hexagonal ordered Ba₀.₅Ca₀.₅Ni₂Si in P-6m2 by DFT (r2SCAN) -> ħω_p (intraband, unscreened) 5.14 eV, minimum unscreened plasma energy over polarizations 0.76 eV, energy of the lowest-lying plasmon 11.72 eV, plasmonic figure of merit −ε′/ε″ at 633 nm 0.26, solar energy absorption of an opaque layer 42 %, visible light transmittance of a 10 nm film 38 %
Ag2ZrAl in Fm-3m by DFT (r2SCAN) -> ħω_p (intraband, unscreened) 5.04 eV, energy of the lowest-lying plasmon 12.91 eV, onset of interband transitions 0.45 eV, solar energy absorption of an opaque layer 50 %, visible light transmittance of a 10 nm film 35 %, interband ε2 averaged over 800–2500 nm 12